{"compound": "pristine RuAl(110)", "system": "C atom (bonded to H and 2 C, and to Ru of the surface) of intact adsorbed (2,4-dimethylpentadienyl)(ethylcyclopentadienyl)ruthenium, adsorbed at an areal density of 1.00/nm²", "method": "r2SCAN on r2SCAN+rVV10 geometries", "remark": "partly dissociated, with a bond stretched by over 18%", "C Bader charge (ground state) [e]": -0.15, "Bader atomic charge q(C) in the core-hole final state, hole charge counted [e]": -1.14, "core-hole-induced increase in the adsorbate's Bader electron count (overestimates CT)": 0.91}
{"compound": "bare Cu2O(111)", "system": "C atom (in C5HF6O2; bonded to 3 F and C; one of 2 alike) of reacted hexafluoroacetylacetone (enol) (split into C5HF6O2 (on Cu) and H (on O)), coverage 0.81 per nm²", "method": "r2SCAN on r2SCAN+rVV10 geometries", "remark": "another termination may be more stable; the surface is metastable, as it has a lower form; includes a rearrangement of the slab; other products may be lower", "C Bader charge (ground state) [e]": 1.86}
{"compound": "clean (110) surface of tungsten", "system": "C atom (in CO; bonded to O, and to W of the surface) of the adsorbed product of the step W(CO)5* → W(CO)4* + CO* (earlier: W(CO)6 dissociates at its bond to CO), adsorbed at an areal density of 0.88/nm²", "method": "r2SCAN on r2SCAN+rVV10 geometries", "remark": "the product may have lower forms", "C Bader charge (ground state) [e]": 0.71, "Bader atomic charge q(C) in the core-hole final state, hole charge counted [e]": 0.05, "core-hole-induced increase in the adsorbate's Bader electron count (overestimates CT)": 1.10}
{"compound": "hydroxylated (001) surface of anatase TiO2 with 4.7 terminal OH groups per nm²", "system": "C atom (in C5H5Mg; bonded to H, 2 C and Mg; one of 5 alike) of the adsorbed product of the step O-H* + MgCp2 → O-Mg(C5H5)* + CpH, adsorbed at an areal density of 0.78/nm²", "method": "r2SCAN on r2SCAN+rVV10 geometries", "remark": "the real surface's full reconstruction is left out; the product may have lower forms", "C Bader charge (ground state) [e]": -0.17, "Bader atomic charge q(C) in the core-hole final state, hole charge counted [e]": -1.30, "core-hole-induced increase in the adsorbate's Bader electron count (overestimates CT)": 0.09, "spread of the C 1s initial-state shifts across like atoms (highest minus lowest) [eV]": 0.09}
{"compound": "a-Al2O3 (7.2 OH/nm²)", "system": "C atom (bonded to 3 H and C; one of 4 alike) of intact adsorbed SiH2(NEt2)2, adsorbed at an areal density of 0.45/nm²", "method": "r2SCAN on r2SCAN+rVV10 geometries", "remark": "one small patch, and a learned potential made the glass; the surface is metastable, as it has a lower form", "C Bader charge (ground state) [e]": -0.01, "Bader atomic charge q(C) in the core-hole final state, hole charge counted [e]": -1.12, "core-hole-induced increase in the adsorbate's Bader electron count (overestimates CT)": 0.06, "spread of the C 1s initial-state shifts across like atoms (highest minus lowest) [eV]": 0.30}
{"compound": "pristine AlN(10-10)", "system": "C atom (bonded to 2 C and F) of intact adsorbed hexafluorobutadiene, adsorbed at an areal density of 1.08/nm²", "method": "r2SCAN on r2SCAN+rVV10 geometries", "remark": "at best metastable, as a reacted form is lower; less sure, as electrons probably drifted into a level that the hole pulls down", "Bader atomic charge q(C) in the core-hole final state, hole charge counted [e]": -0.66, "core-hole-induced increase in the adsorbate's Bader electron count (overestimates CT)": 0.30}
{"compound": "4H-SiC", "space_group": "P63mc", "system": "Be on Si's site next to Mg on Si's site, 4H polytype, charge -2, on the Si site with 4 C at 1.88 to 1.89 Å, atom: C with 1 Be at 1.77 Å, 2 Si at 1.84 to 1.85 Å and 1 Mg at 2.18 Å, 1.8 Å from the defect", "method": "DFT-r2SCAN", "remark": "the ground state's spin is unsure", "net Bader charge on C in the ground state [e]": -2.29, "change in C Bader charge relative to the perfect crystal [e]": 0.44}
{"compound": "pristine InP(110)", "system": "C atom (bonded to H, N and C; one of 2 alike) of intact adsorbed pyridine, adsorbed at an areal density of 0.68/nm²", "method": "r2SCAN on r2SCAN+rVV10 geometries", "remark": "less sure, as electrons probably drifted into a level that the hole pulls down", "Bader atomic charge q(C) in the core-hole final state, hole charge counted [e]": -0.71, "core-hole-induced increase in the adsorbate's Bader electron count (overestimates CT)": 0.33}
{"compound": "clean (111) surface of palladium", "system": "C atom (bonded to O and 2 C, and to Pd of the surface; C-O 1.33 Å, C-C 1.47 to 1.53 Å, C-surface Pd 2.12 Å) of intact adsorbed hexafluoroacetylacetone (enol), adsorbed at an areal density of 0.95/nm²", "method": "r2SCAN on r2SCAN+rVV10 geometries", "C Bader charge (ground state) [e]": 0.70, "Bader atomic charge q(C) in the core-hole final state, hole charge counted [e]": -0.38, "core-hole-induced increase in the adsorbate's Bader electron count (overestimates CT)": 0.92}
{"compound": "clean, symmetrically dimerized (2×1) diamond(100) surface", "system": "C atom (in C5H7O2; bonded to O and 2 C, and to C of the surface) of reacted acetylacetone (enol) (split into C5H7O2 (on C) and H (on C)), adsorbed at an areal density of 0.99/nm²", "method": "r2SCAN on r2SCAN+rVV10 geometries", "remark": "other products may be lower", "C Bader charge (ground state) [e]": 0.46, "Bader atomic charge q(C) in the core-hole final state, hole charge counted [e]": -0.52, "core-hole-induced increase in the adsorbate's Bader electron count (overestimates CT)": 0.69}
{"compound": "α-quartz SiO2(0001) with a geminal silanol surface concentration of 9.7 × 10¹⁴ cm⁻²", "system": "C atom (in a molecule with no bond to the surface; bonded to 2 O and C) of intact adsorbed acetic acid, adsorbed at an areal density of 0.70/nm²", "method": "r2SCAN on r2SCAN+rVV10 geometries", "remark": "less sure, as electrons probably drifted into a level that the hole pulls down", "Bader atomic charge q(C) in the core-hole final state, hole charge counted [e]": 0.48, "core-hole-induced increase in the adsorbate's Bader electron count (overestimates CT)": 0.13}
{"compound": "bare Ge(100) slab with p(2×2) dimer buckling", "system": "C atom (bonded to 3 F and C) of intact adsorbed CF3COOH, adsorbed at an areal density of 0.78/nm²", "method": "r2SCAN on r2SCAN+rVV10 geometries", "C Bader charge (ground state) [e]": 1.84}